First-principles data

[r2SCAN] Li3O12SrTa4 (space group No. 204), Au_Li defect, 1-in-6 replacement: density of states within about 0.4 eV of the Fermi level = 0.144 states/eV per atom
[PET-OMat-S (machine-learned potential)] AgGaPd2 (space group No. 123), (1 1 0) surface plane, 4.1 Å thick layer: surface energy = 1.00 J/m2